Computed values

| compound | space group | system | theory | remark | theoretical electronic band gap [eV] |
|---|---|---|---|---|---|
| orthorhombic BrO2U | Cmcm, no. 63 | uniaxial strain ε = +1.6% along [100] | B3PW91 | doubtful | 2.55 |